HSE06 gives the indium-silicon pair (In$_{\mathrm{Si}}$–Si$_{\mathrm{i}}$) in Si (charge 0, spin 1/2, about Cs symmetry, nucleus: Si with 3 Si at 2.34 to 2.35 Å and 1 In at 2.59 Å, 2.94 Å from the atom with the most spin) (remark: probably depends on the cell's size; the isotropic part lacks core polarization) an A$_{iso}$(²⁹Si) of -35.2 MHz and an A$_{dip}$(²⁹Si) (A∥ = A$_{iso}$ + 2A_dip) of -2.96 MHz.